Computed values

cubic PtIrMo6 (Pm-3), neutral Mo_{Ir} defect, 32-atom cell, from the pure elements
functional: SevenNet-0 (machine-learned potential)
energy of formation: 0.4 eV

hexagonal ordered W0.5Mo0.5S2 (P-6m2), neutral V_{S} defect (next to 3 Mo), under +2% of biaxial strain in the (0001) plane, 24-atom cell, from the pure elements
functional: SevenNet-0+D3(BJ) (machine-learned potential)
energy of formation: 3.3 eV

GST124, neutral V_{Ge} defect in a sheet, 28-atom cell, from the pure elements
functional: PET-OMat-S (machine-learned potential)
energy of formation: 1.1 eV

monoclinic ordered Hf0.4Zr0.6N (C2/m), neutral V_{Zr} defect (site 1 of 2), 30-atom cell, from the pure elements
functional: PBEsol
energy of formation: 2.9 eV

tetragonal ordered W0.5Mo0.5O3 (P4mm), neutral V_{W} defect, 32-atom cell, from the pure elements
functional: r²SCAN
remark: doubtful: the cell's symmetry or starting geometry may have kept it from a lower structure
energy of formation: 17.7 eV

EuGe2-type strontium digermanide, neutral V_{Ge} defect, 27-atom cell, Ge-rich
functional: PBEsol
energy of formation: 1.3 eV

GaAlAs2 (Cm), neutral As-on-Ga antisite (site 3 of 3), 36-atom cell, from the pure elements
functional: r²SCAN
energy of formation: 2.3 eV

rhombohedral TiMg2GeO6 (R3), neutral Mg_{Ge} defect, 40-atom cell, from the pure elements
functional: MACE-MPA-0 (machine-learned potential)
energy of formation: 1.0 eV

cubic TiRb4Se4 (P-43m), neutral V_{Ti} defect, 36-atom cell, from the pure elements
functional: PBEsol
energy of formation: 7.2 eV

fcc palladium, neutral O_{i} defect, 27-atom cell, from the pure elements
functional: AM05
remark: doubtful: it includes the strain energy of another functional's geometry
energy of formation: 1.3 eV

GaAl3PAs3 (Pm), neutral As vacancy (next to 3 Al and 1 Ga), 32-atom cell, from the pure elements
functional: PBEsol
energy of formation: 3.6 eV

monoclinic ordered In0.4Al0.6As (C2), neutral V_{As} defect (site 3 of 3), 40-atom cell, from the pure elements
functional: PET-OMat-S (machine-learned potential)
energy of formation: 3.1 eV